HSE06-D3(BJ)//r²SCAN+rVV10 gives the etch step (*O)3Si(OCH3) + HF(g) + HF(g) → (*O)3SiF + CH3OH(g) + HF(g) (HF replacing OCH3, with a second HF as the proton's relay) on α-SiO2 (cristobalite) (101) functionalized with 4.9 OCH3 groups per nm² (1.63 nm² surface cell) a theoretical E_gap (thin slab, incl. surface states, before reaction) of 6.95 eV, a slab HOMO energy vs. vacuum before the reaction step of -7.59 eV, a lowest unoccupied level of the slab relative to the vacuum level before reaction of -0.64 eV, a theoretical HOMO–LUMO gap of the thin slab after the step (including surface states, any gaseous product removed) of 7.07 eV, a slab HOMO energy vs. vacuum after reaction, with any gas-phase product removed of -7.67 eV and a lowest unoccupied orbital energy ε_LUMO of the slab relative to E_vac (post-step, any volatile product removed) of -0.60 eV.